Calculated properties

vdW-DF2 predicts that EtSH adsorbed on Ru(0001), with a quarter layer of O in hcp hollows (2×2) (coverage 0.99 per nm², intact) has a minimum S-Ru distance between adsorbate S and surface Ru of 2.55 Å. rev-vdW-DF2 gives S(ads) on bare RuAl(110), atomic adsorption (coverage 1.00 per nm²) a minimum S-Ru distance between adsorbate S and surface Ru of 2.29 Å.